rhombohedral PbZnSeTe (space group R3m, #160), neutral missing Se atom, 28-atom cell
functional: PBE+D3(BJ)
mean outward shift of the defect site's first shell of neighbours: -0.542 Å
largest shift of a host atom: 1.504 Å

ZrSnSe$_{4}$, sheet
functional: DFT-PBEsol
lattice constant a: 3.746 Å
lattice constant b: 6.646 Å
mean distance to the nearest neighbour: 2.683 Å
height between the outermost atoms: 3.187 Å
mean distance from Se to its 3 nearest neighbours: 2.705 Å

orthorhombic MnFeNi$_{2}$ (space group Pmmm, #47), (110) surface plane, 6.3 Å film
functional: MACE-MPA-0 (machine-learned potential)
surface energy: 1.94 J/m²

orthorhombic TiSi (space group Cmmm, #65), (010) surface plane, 12.4 Å film
functional: DFT-PBEsol
surface energy: 1.37 J/m²

rock-salt AgCl, (001) surface plane, 8.4 Å film
functional: DFT-PBE
mean distance to the nearest neighbour: 2.775 Å
distance between the film's outermost nuclei: 5.721 Å
shortest distance between two atoms: 2.746 Å

CoFe (space group P-6m2), (11-20) surface, 6.2 Å film
functional: DFT-PBE
remark: doubtful
surface energy: 3.30 J/m²

TiTa2N3 (space group I4/mmm)
functional: vdW-DF-cx
density of states within about 0.2 eV of the Fermi level: 0.419 states/eV per atom

Al6PAs5 (space group Cm)
functional: DFT-PBE
calculated widest gap near the Fermi level: 1.456 eV
calculated gap between filled and empty levels: 1.456 eV

rhombohedral BiSbSeTe$_{2}$ (space group R3m, #160)
functional: PET-OMAD-S+D3(BJ) (machine-learned potential)
bulk modulus: 46 GPa

trigonal Sn$_{2}$GeGa$_{5}$ (space group P3m1, #156)
functional: DFT-PBEsol
density of states within about 0.4 eV of the Fermi level: 0.442 states/eV per atom

rhombohedral Co$_{6}$NiPtSi$_{8}$ (space group R3, #146)
functional: GFN1-xTB (tight binding)
shear modulus (Hill average): 55.15 GPa
Young's modulus (Hill average): 147.9 GPa
elastic constant C11: 236.1 GPa
elastic constant C12: 126.4 GPa
elastic constant C13: 122.1 GPa
elastic constant C33: 192.3 GPa

trigonal Ge$_{2}$SiC (space group P3m1, #156), (11$\bar{2}$0) surface plane, 5.3 Å film
functional: DFT-PBEsol
density of states within about 0.2 eV of the Fermi level: 0.518 states/eV per atom